SrAu₄Sb (space group F4̄3m, cubic), neutral B interstitial, 24-atom cell, from the pure elements; LDA (remark: doubtful: it includes the strain energy of another functional's geometry); energy of formation 1.09 eV
YbBi₂O₄I (space group P4/mmm, tetragonal); r²SCAN+SOC; density of states within about 0.4 eV of the Fermi energy 1.312 states/eV per atom